With DD-PBE0 on HSE06 geometries, we obtain for a pair made of a tellurium substitutional on phosphorus and a gallium vacancy in zinc-blende GaP (charge +1, spin 3/2, about C3v symmetry, nucleus: P with 4 Ga at 2.36 Å, 3.79 Å from the atom with the most spin, mean of 6 alike) (remark: the ground state is unsure) a local spin population from Voronoi analysis of 0.048 electrons.

With r2SCAN meta-GGA, we obtain for an In atom (bonded to 6 O; 3.83 Å from the defect) at an O vacancy holding one H (charge +1; as H on metal; the missing O was bonded to 1 In and 2 Ga; nearest metals Ga at 1.6 Å, In at 2.2 Å, Ga at 2.8 Å, In at 3.4 Å and Ga at 3.6 Å) in amorphous In-Ga mixed oxide with a molar In-to-Ga ratio of 1:1 (remark: not checked against measurements; a learned potential made the glass; includes a lasting rearrangement of the glass; without the cell's charged background, about 0.2 eV higher per unit of positive charge; with the core hole its sign may differ) an initial-state In 1s core-level binding energy shift relative to the In average in the defect-free film of 0.33 eV and a ΔEB(In 1s, initial state) with respect to the same site in the defect-free cell of 0.11 eV.

With DFT-LDA, we obtain for Sc-doped polar orthorhombic Hf₀.₂₅Zr₀.₇₅O₂ (Pca2₁) with Sc on 6.25% of cation sites and charge-compensating vacancies on 1.56% of O sites (0 GPa, one Zr₂₃Hf₇Sc₂O₆₃ quasirandom supercell, spatially uniform +P to −P switching, cross-plane oxygen motion through Pbcm) (remark: the same calculation in r2SCAN+rVV10 missed its lab check; real films switch at far lower fields) an intrinsic coercive field from the maximum slope of the switching path, forward of 16.6 MV/cm and an intrinsic switching field from the maximum slope of the energy path, backward of 16.2 MV/cm.

Calculations on Ca/W co-doped tetragonal HfO₂ (P42/nmc) with 3.12% Ca and 3.12% W on the cation sites (σ = 0, single SQS configuration, Hf₃₀CaWO₆₄) with r2SCAN+rVV10 (remark: this method missed its lab check; the tetragonal cell is distorted, and is tetragonal only on average; linear only in small fields) yield a ⟨ε^S⟩, static relative permittivity of 55.8, a lowest eigenvalue of the clamped static dielectric tensor of 19.3, an ε2^S (static, ε1^S ≤ ε2^S ≤ ε3^S, principal values) of 52.2 and a maximum principal static dielectric constant, strain-clamped of 96.1.

Calculations on one C atom captured by the Si monovacancy in NbSi₂ (P6₂22) with PBEsol on rescaled r2SCAN geometries (remark: not checked against measurements) yield a common logarithm of the vacancy content per matrix atom that puts half of the C in C–vacancy complexes at 100 °C of -24.0, a common logarithm of the vacancy content per matrix atom that puts half of the C in C–vacancy complexes at 400 °C of -13.6 and a common logarithm of the vacancy content per matrix atom that puts half of the C in C–vacancy complexes at 800 °C of -8.8.

With r2SCAN meta-GGA, we obtain for an O vacancy with added H near the interface of amorphous HfO2 on amorphous SiO2 (model 2) (1.0 Å into the amorphous HfO2 from interface 1) (remark: one site in one model; the passivant doesn't stay bonded at the defect; its depth differs with its charge; this method missed its lab check) an O–H separation at charge state +3 of 0.965 Å, a harmonic O-H stretching-mode wavenumber (q = +3) of 3777 1/cm, an anharmonic ν(O-H), q = +3 of 3607 1/cm, a harmonic O-D stretch wavenumber at charge state +3 of 2749 1/cm and an anharmonic O-D stretch wavenumber at charge state +3 of 2659 1/cm.

With r2SCAN+rVV10, we obtain for a tellurium substitutional on selenium in cristobalite-like GeSe₂ (I4̄2d) a dNN(Te–Ge) at q = +1 of 2.63 Å, a Te off-site displacement, q = +1 of 0.40 Å, a dNN(Te–Ge) at q = -2 of 2.56 Å and a Te off-site displacement, q = -2 of 0.59 Å.

With r2SCAN ΔSCF, we obtain for Ge on La's site next to Zr on La's site in hexagonal La2O3 (P-3m1) (charge +2, atom: O with 1 Ge at 1.81 Å, 1 Zr at 2.20 Å and 2 La at 2.55 Å, 1.8 Å from the defect) (remark: such values missed their lab check) an O 1s XPS chemical shift vs. the equivalent site in the defect-free crystal of 1.49 eV, an O 1s binding energy minus its site-averaged value in the defect-free lattice of 1.62 eV, an initial-state component of the oxygen 1s XPS chemical shift, referenced to the same crystallographic site in the defect-free host of 1.11 eV and a final-state contribution to the O 1s core-level shift relative to the same site in the perfect crystal of 0.38 eV.

With HSE06 on r2SCAN geometries, we obtain for In replacing Si at an edge-type threading dislocation with an a-type Burgers vector in SiC (P6₃mc) (4H, Burgers vector b = 1/3⟨11-20⟩, dislocation line ∥ [0001], (11̄00) glide plane, most stable core found, one defect every 10.1 Å along the dislocation) (remark: the same calculation in r2SCAN missed its lab check in Si; may not be converged with the cell's size; a better reconstructed core would probably bind less) an Eb to the dislocation (q = -1, Eb > 0 attractive) of 3.10 eV and an Eb to the dislocation (q = 0, Eb > 0 attractive) of 4.09 eV.

Calculations on the band of the antisymmetric C-H stretch of CH2 bonded to C and Zn (mixed with the antisymmetric C-H stretch of CH3 bonded to C; one mode per cell) at the reacting site after the step Hf-O-H* + ZnEt2 → Hf-O-ZnEt* + C2H6 (earlier: HfCl4 binds at O-H and loses Cl as HCl, then H2O replaces the grafted group's Cl with OH, releasing HCl (three times)) on α-cristobalite SiO2(101) with 4.9 single silanols per nm² (1.6 nm² cell) with rev-vdW-DF2 (remark: the product may have lower forms) yield an average bond length for the stretching mode of 1.103 Å.

With PBEsol on HSE06 geometries, we obtain for a pair made of an yttrium substitutional on zirconium and an yttrium substitutional on zirconium in ZrSiO₄ (I4₁/amd) (charge -1, spin 1/2, about Cs symmetry, nucleus: O with 1 Si at 1.60 Å and 2 Zr at 2.15 to 2.30 Å, 2.65 Å from the atom with the most spin, mean of 2 alike) an a_iso(¹⁷O) of -1.40 MHz, an anisotropic part b of the ¹⁷O hyperfine interaction (A∥ = a_iso + 2b) of -8.81 MHz and a local spin population from Voronoi analysis of 0.054 electrons.

With HSE06 hybrid DFT, we obtain for a manganese interstitial defect in zinc-blende ZnSe (remark: a lower state may be missing; this method missed its lab check on levels) an emission linewidth at room temperature for hole capture by the +1 charge state of 0.54 eV.

Calculations on one impact of a neutral 15 eV Ar atom on monolayer WSe₂ (perpendicular impact, aimed 0.51 Å laterally from a surface Se at the very top and 1.48 Å from a W atom 1.7 Å beneath the top, 0 K slab) with r2SCAN molecular dynamics (remark: one trajectory, not a mean) yield an E_kin of the remaining atoms at the final time step (185 fs) of 5.34 eV, a potential energy change at the end of the simulation (185 fs) of 5.18 eV and an accumulated damping loss E_damp to the surrounding solid at the last time step (t = 185 fs) of 0.09 eV.

Calculations on a Cl atom (in Cl3W; bonded to W; one of 3 alike) of the adsorbed product of the step WCl4* → WCl3* + Cl* (earlier: WCl5 dissociates at its bond to Cl) on clean Pt(111) (adsorbate coverage of 0.94 per nm²) with r2SCAN+rVV10 (remark: the program warned about the relaxation's electronic state; the product may have lower forms) yield a Cl–W bond length of 2.27 Å and a vertical position with respect to the top non-H surface atom prior to adsorption of 3.3 Å.

Calculations on Ta on Zr's site next to interstitial H in monoclinic ZrO2 (P21/c) (charge -1, spin 1/2, about C1 symmetry, nucleus: H with 1 Ta at 1.81 Å and 1 Zr at 2.18 Å, part of the defect, 1.81 Å from the atom with the most spin) with PBEsol on HSE06 geometries yield an isotropic hyperfine constant a of the ¹H nucleus of -14.7 MHz, a ¹H dipolar hyperfine coupling T (A∥ = a_iso + 2T) of 4.94 MHz and a local spin population from Voronoi analysis of 0.005 electrons.

Calculations on an O atom (bonded to 3 Ga; 2.63 Å from the defect) at an O vacancy holding two H (charge 0; as two H on metals; the missing O was bonded to 2 Ga and 1 Zn; nearest metals Ga at 1.7 Å, Zn at 1.8 Å, Ga at 2.1 Å, Ga at 3.0 Å and Ga at 3.3 Å) in amorphous Ga-Zn mixed oxide with a molar Ga-to-Zn ratio of 2:1 with LAK on r2SCAN geometries (remark: such values missed their lab check; a learned potential made the glass) yield a ¹⁷O quadrupole coupling constant (C_Q) of 5.03 MHz.

With LAK on r2SCAN geometries, we obtain for a Zn atom (bonded to 4 O; 3.84 Å from the defect) at an O vacancy holding one H (charge -1; as H on metal; the missing O was bonded to 1 Ga and 3 Zn; nearest metals Zn at 1.8 Å, Zn at 1.9 Å, Zn at 1.9 Å, Ga at 2.3 Å and Zn at 3.2 Å) in amorphous Ga-Zn oxide (Ga:Zn = 1:2) (remark: such values missed their lab check; a learned potential made the glass; metals trap two of the electrons, and in HSE06 such forms are almost never as stable as charge +1) a ⁶⁷Zn NMR quadrupolar coupling parameter C_Q of -16.6 MHz.

With DD-r2SCAN, we obtain for a pair made of a phosphorus substitutional on silicon and a phosphorus substitutional on silicon in β-Si₃N₄ (P6₃/m) (μ_tot(q = 0) = 0 μB, μ_tot(q = -1) = 1 μB) (remark: it has rearranged away from the named sites; one charge is never the lowest (negative U); from an extrapolated curve; such barriers missed their lab check, and real ones can be far lower) a classical electron trapping barrier from configuration-coordinate potential energy curves, defect charge 0 before capture of 0.01 eV, a Marcus activation energy for electron capture by the defect in charge state 0 of 0.02 eV and a Marcus barrier for hole capture in charge state -1 of 1.39 eV.

Calculations on Ga/Gd co-substituted wurtzite AlN with cation-site fractions of 4.17% Ga and 4.17% Gd (0 GPa, one Al₄₄Ga₂Gd₂N₄₈ quasirandom supercell, spatially uniform +P to −P switching through P6_3/mmc) with HSE06 on r2SCAN+rVV10 geometries (remark: not checked against measurements) yield a switching barrier Eb of 244.0 meV per formula unit.

With ωB97M-V//ωB97X-D3(BJ), we obtain for the gas-phase ligand exchange Ru(CH₂CHCH₂)₂(cod) + Si₂H₆ ⟶ RuH(CH₂CHCH₂)(cod) + CH₂CHCH₂SiH₂SiH₃ (cod: 1,5-cyclooctadiene) (remark: not checked against measurements) an enthalpy of reaction at 298 K of 72.0 kJ/mol, a ΔrG(100 °C, 1 bar) of 45.1 kJ/mol, a ΔrG(200 °C, 1 bar) of 38.9 kJ/mol, a ΔrG(300 °C, 1 bar) of 32.8 kJ/mol and a ΔrG(400 °C, 1 bar) of 26.9 kJ/mol.

Calculations on iodine atom on Ru/Si-terminated RuSi(110) with the CsCl structure, precovered with Cl at 7.2 per nm² (surface cell area 0.97 nm²) with rev-vdW-DF2 (remark: this method missed its lab check on clean surfaces; the layer rearranges into a higher form than its reference, and a lower one may exist) yield an adsorption energy (negative values indicate binding) of -2.19 eV and a change in adsorption energy relative to the clean surface (positive = weaker binding) of 0.54 eV.

Calculations on the W-O pair (W on Ru's site and interstitial O) in Ru (P63/mmc) (96-site supercell, 1.92 Å apart, sharing no host neighbours, O beside 3 Ru) with r2SCAN meta-GGA yield a change in relaxation volume upon pair formation of -0.1 Å3, a largest displacement among the host lattice atoms of 0.38 Å, a QTAIM atomic charge q(W) of 1.12 e, a minimum W-Ru distance of 2.54 Å, a W off-site displacement of 0.23 Å and a QTAIM atomic charge q(O) of -1.03 e.

Calculations on a pair made of a nitrogen substitutional on oxygen and a strontium substitutional on hafnium in HfZrO₄ (Pc) (polar orthorhombic phase, Hf and Zr in alternate (001) planes, charge +2, spin 1/2, on the O site with 2 Hf and 1 Zr at a mean 2.11 Å, about C1 symmetry, nucleus: O with 2 Zr at 2.03 to 2.17 Å and 1 Hf at 2.14 Å, 2.59 Å from the atom with the most spin) with DD-PBE0 on HSE06 geometries yield an a_iso(¹⁷O) of -1.56 MHz, an anisotropic part b of the ¹⁷O hyperfine interaction (A∥ = a_iso + 2b) of -1.81 MHz, a ¹⁷O CQ of 1.53 MHz and a local spin population from Voronoi analysis of 0.009 electrons.

Calculations on the etch step *Ir + *OH + HBr(g) → *Ir-Br + H2O(g) (HBr turning OH into H2O; once the site has reacted with 1 HBr) on Ir(111), with a quarter layer of O in fcc hollows (2×2) (1.02 nm² cell) with r2SCAN+rVV10 (remark: not checked against measurements; a higher saddle may lie on the way; no saddle was found; the barrier from the intact adsorbed state is unknown; the reference surface relaxed to a lower form; the saddle covers only a later part of the step) yield an Ea from the initial state of the path of 0.00 eV.

Calculations on a tungsten substitutional on hafnium in HfO₂ (Pca2₁) (charge 0, spin 1, about C1 symmetry, nucleus: Hf with 7 O at 2.04 to 2.25 Å, 3.51 Å from the atom with the most spin) with PBEsol on HSE06 geometries (remark: hardly checked against measurements for such a metal; the electron may be partly the host's own; the isotropic part lacks core polarization) yield an isotropic component of the ¹⁷⁷Hf hyperfine tensor of 6.12 MHz and a ¹⁷⁷Hf anisotropic hyperfine parameter b (A∥ = a + 2b) of 0.39 MHz.

Calculations on a cadmium substitutional on nitrogen in Ta₄N₃ (I4/mmm) (defect rock-salt structure with ordered vacancies, lowest of the crystallographically distinct sites) with PBEsol on r2SCAN geometries (remark: not checked against measurements) yield a heat of solution of cadmium (references: bulk Cd, N₂) of 10.14 eV.

With HSE06 hybrid DFT, we obtain for a pair made of a manganese substitutional on gallium and a sulfur substitutional on nitrogen in wurtzite GaN (P6₃mc) (charge +1, spin 2, about Cs symmetry, nucleus: Ga with 4 N at 1.94 to 1.96 Å, 3.29 Å from the atom with the most spin, mean of 2 alike) a local spin population from Voronoi analysis of 0.008 electrons, a spin-up minus spin-down s occupation in the atom's PAW sphere of 0.004 electrons and a site-projected net spin of p character (PAW sphere) of 0.005 electrons.

Calculations on Sb on Si's site near the interface of SiO2 on Si0.75Ge0.25(001) strained to Si (interface 1, depth 1.7 Å into a-SiO₂, 4 oxygen neighbors) with HISS (remark: one site in one model; shallow levels aren't counted; includes a wider rearrangement of the stack) yield a stable charge state at the VBM of Si₀.₇₅Ge₀.₂₅ of 1 e and a stable charge state for the Fermi level at the Si₀.₇₅Ge₀.₂₅ conduction band minimum of -1 e.

Calculations on an O atom (bonded to 4 In; 2.82 Å from the defect) at an O vacancy holding one H (charge -1; as H on metal; the missing O was bonded to 4 In; nearest metals In at 2.0 Å, In at 2.5 Å, In at 2.5 Å, Ga at 2.7 Å and In at 3.2 Å) in amorphous multicomponent oxide with In, Ga and Zn cations in a mole ratio of 10:1:1 with r2SCAN meta-GGA (remark: not checked against measurements; a learned potential made the glass; it may ionize in a larger cell; metals trap two of the electrons, and in HSE06 such forms are almost never as stable as charge +1; includes a lasting rearrangement of the glass; without the cell's charged background, about 0.2 eV higher per unit of positive charge; with the core hole its sign may differ) yield an initial-state O 1s core-level binding energy shift relative to the O average in the defect-free film of 0.01 eV and a ΔEB(O 1s, initial state) with respect to the same site in the defect-free cell of -0.24 eV.

Calculations on a pair made of a boron substitutional on aluminum and a lithium substitutional on aluminum in wurtzite AlN (charge -1, C1 symmetry, local vibrational mode: the only one found about its light atoms, mostly of atoms other than the defect's B and Li, in a phonon gap) with r2SCAN meta-GGA (remark: further local modes may be missing) yield a mode KE fraction on one nearby N of 0.14, a modal KE fraction (N neighbour, 1.96 Å from defect Li) of 0.10, a kinetic energy distribution (KED) fraction for the Li atom in the defect of 0.09, a modal KE fraction (N neighbour, 1.60 Å from defect B) of 0.08, a modal KE fraction (N neighbour, 1.67 Å from defect B) of 0.05 and a modal KE fraction (N neighbour, 1.69 Å from defect B) of 0.03.

Calculations on a gold substitutional on ruthenium in Ru₂Al₃ (I4/mmm) (element-rich limits at μi = μi(pure element) or where a vacancy formation energy reaches zero, other compounds neglected) with optB86b-vdW on r2SCAN geometries (remark: not checked against measurements) yield a solution energy of Au under Ru-rich conditions, relative to bulk Au of 0.62 eV and a solution energy of Au under Al-rich conditions, relative to bulk Au of -1.06 eV.

Calculations on an individual Zr adatom at the Al(111) B-step with triangular microfacets with transition-state theory on RPBE with r2SCAN+rVV10's prefactor (remark: the same calculation in r2SCAN+rVV10 missed its lab check on barriers; the adatom is metastable, as it's lower once it enters or rearranges the surface; the prefactor is assumed, and may be tenfold off) yield a jump rate per path parallel to the step at its foot, 25 °C of 3.4e+09 s⁻¹, a jump rate per path parallel to the step at its foot, 100 °C of 1.2e+10 s⁻¹ and a jump rate per path parallel to the step at its foot, 250 °C of 5.3e+10 s⁻¹.